{"compound": "GaNiTa4", "space_group": "P4/nbm", "system": "(221)-oriented surface, no spin", "method": "DFT-r2SCAN", "work function [eV]": 4.18}
{"compound": "alpha-Sn3Co", "system": "no spin", "method": "r2SCAN+rVV10", "shear modulus [GPa]": 54.3, "Young's modulus [GPa]": 135, "measured": "Sn3Co (phase not stated): Young's modulus = 98 GPa"}
{"compound": "CoFe3B4", "space_group": "Pm", "method": "DFT-r2SCAN", "density [g/cm³]": 7.03, "energy above competing phases [meV/atom]": 30, "cohesive energy [eV/atom]": 5.68, "states at Fermi level [per eV per atom]": 0.41}
{"compound": "Al3Fe4Si", "space_group": "P4/mmm", "system": "no spin", "method": "DFT-r2SCAN", "bulk modulus [GPa]": 214}